hexagonal La2O3 in P-3m1, Hf on La's site next to Sr on La's site, charge 0, on the O site with 4 La at 2.37 to 2.45 Å; r2SCAN meta-GGA (remark: such values missed their lab check, which had only other elements); initial-state La 3d core-level binding energy shift relative to the pristine crystal for an atom 5.5 Å from the defect center: -0.22 eV
rhombohedral perovskite lanthanum aluminum oxide, substitutional Cu impurity at the Al site, net charge -2 e; r2SCAN meta-GGA (remark: such values missed their lab check, which had only other elements); lanthanum 3d initial-state chemical shift in binding energy, referenced to the perfect lattice and averaged over the 6 atoms in the lower-valued of 2 distinct sets lying 3.2 Å from the centre of the defect: -0.35 eV; average initial-state La 3d core-level shift (CLS, binding-energy scale) from pristine bulk for 2 atoms in the shell 3.2 Å from the defect center, higher in value of the shell's 2 environments: -0.26 eV; Al 2p core-electron binding energy shift ΔCEBE referenced to defect-free bulk (initial-state model, mean of 3 atoms at a distance of 3.9 Å from the defect centre): -0.43 eV